Computed values

A Ga atom (with a share of the trapped electrons; neighbours O at 1.91, 1.91 and 2.02 Å; nearest metal In at 2.86 Å; 1.4 Å from the defect) at an O vacancy (charge 0; the missing O was bonded to 1 In, 1 Ga and 1 Zn; nearest metals Ga at 1.4 Å, In at 1.8 Å, Zn at 2.4 Å, Zn at 3.2 Å and Zn at 3.3 Å) in amorphous oxide with a metal composition of In:Ga:Zn = 1:1:2 was studied in DFT-r2SCAN (remark: such values missed their lab check; a learned potential made the glass), where its ⁷¹Ga quadrupole coupling constant (C_Q) equals -22.4 MHz and its asymmetry η_Q of the quadrupole coupling tensor equals 0.74.
F in an interstitial position in baddeleyite (zirconia) (spin magnetic moments of 1 and 0 μB in charge states 0 and -1, respectively, metastable in charge state -1) was studied in HISS (remark: the host also self-traps holes; such values missed their lab check), where its vertical emission energy for radiative hole capture at charge state -1 equals 0.55 eV and its vertical optical ionization energy, hole to the valence band, initial charge state 0 equals 4.21 eV.
A Ga atom (neighbours O at 1.82, 1.82, 1.86 and 1.93 Å; nearest metal Ga at 2.82 Å; 3.41 Å from the defect) at an O vacancy (charge +1; the missing O was bonded to 2 Ga and 2 Zn; nearest metals Ga at 2.0 Å, Ga at 2.1 Å, Zn at 2.5 Å, Zn at 2.7 Å and Ga at 3.1 Å) in amorphous ternary oxide containing gallium and zinc in a mole ratio of 5 to 1 was studied in DFT-r2SCAN (remark: a learned potential made the glass; this form is never the stable one in HSE06), where its local s spin magnetization inside the PAW sphere equals 0.005 electrons, its p-projected spin density integrated over the atomic PAW sphere equals 0.003 electrons and its local d spin magnetization in the PAW sphere equals 0.000 electrons.
Within CCSD(T)//ωB97X-D3(BJ), the gas-phase dissociative ionization e⁻ + GeH3(NMe2) → GeH3 + NMe2⁺ + 2 e⁻ (remark: not checked against measurements; a ground state's spin is unsure; the ion is taken intact, though it has a lower isomer) is found to have a thermodynamic energy threshold E_thr at 0 K of 12.03 eV.